Na4SrHg3F12 [Im-3] by DFT (r2SCAN) → electron effective mass 0.71 m_e
orthorhombic SnSr₇P₆ [No. 72] by r2SCAN+rVV10 → electron effective mass 0.30 m_e
triclinic C₁₀H₈N₄I₄ [No. 2] by r2SCAN+rVV10 → electron effective mass 3.60 m_e
monoclinic TiPbKCl₆ [No. 9] by r2SCAN+U+rVV10 → electron effective mass 17.00 m_e
tetragonal InLaLi₂O₄ [No. 121] by DFT (r2SCAN) → electron effective mass 0.54 m_e
orthorhombic CuCaN [No. 63] by DFT (r2SCAN) → electron effective mass 0.57 m_e
orthorhombic ZnTeO₃ [No. 62] by DFT (r2SCAN) → electron effective mass 1.10 m_e
monoclinic BiLaK₂Te₄ [No. 10] by r2SCAN+rVV10 → electron effective mass 0.31 m_e
trigonal PdCaIO₆ [No. 163] by DFT (r2SCAN) → electron effective mass 5.90 m_e
monoclinic CrYb₂Na₃O₆ [No. 12] by r2SCAN+U → electron effective mass 27.00 m_e
cubic TiCaF₆ [No. 225] by DFT (r2SCAN) → electron effective mass 7.80 m_e
monoclinic ScRbGeS₄ [No. 11] by r2SCAN+rVV10 → electron effective mass 1.10 m_e
monoclinic Nb₃SbP₆O₂₄ [No. 7] by DFT (r2SCAN) → electron effective mass 12.00 m_e
orthorhombic TiDy₂O₅ [No. 62] by DFT (r2SCAN) → electron effective mass 2.50 m_e
orthorhombic CdSrBaAs₂ [No. 36] by r2SCAN+rVV10 → electron effective mass 0.18 m_e
tarbuttite (Zn₂PO₅H) by DFT (r2SCAN) → electron effective mass 0.43 m_e
hexagonal Mo₂WTe₆ [No. 187] by r2SCAN+rVV10 → electron effective mass 0.61 m_e
monoclinic Np₄CaO₁₂ [No. 12] by DFT (r2SCAN) → electron effective mass 4.20 m_e
rhombohedral ZnRb₂Cs₂P₂ [No. 166] by r2SCAN+rVV10 → electron effective mass 0.31 m_e
triclinic Ag₂Co₃P₄O₁₄ [No. 2] by r2SCAN+U → electron effective mass 0.86 m_e
orthorhombic SnPbRb₂O₄ [No. 31] by DFT (r2SCAN) → electron effective mass 0.77 m_e
LiMnF4 [I41md] by r2SCAN+U → electron effective mass 9.70 m_e
rhombohedral Mn₁₅NiO₃₂ [No. 166] by r2SCAN+U → electron effective mass 2.50 m_e
monoclinic NiMnO₄B [No. 7] by r2SCAN+U → electron effective mass 8.00 m_e